Calculated properties

Q: What does r2SCAN give for the Mo-Ti pair (Mo on Cu's site and Ti on Cu's site) in Cu in Fm-3m (108-site supercell, 3.60 Å apart, on lattice sites 3.57 Å apart, sharing 4 host neighbours)?
A: The magnetic moment of Mo is 0.01 μB and the magnetic moment of Ti is 0.00 μB.

Task: estimate the optB86b-vdW on r2SCAN geometries result for Mo diffusing by the vacancy mechanism in cubic ScAl in Pm-3m (from substitutional Mo on the Sc sublattice plus an Sc vacancy, the most stable pair having Mo on an Al site).
Answer: magnetic moment of Mo (at the transition state) 0 μB